Calculated properties

When initially bare m-HfO2(-111) after adsorption of 6.9 HBr/nm² (in-plane supercell area: 1.31 nm2) is calculated with r²SCAN+rVV10 (remark: a rebuilt layer, which a real surface needn't reach), the shift of the vacuum level from the unmodified surface, relative to the potential deep in the slab is 1.22 eV.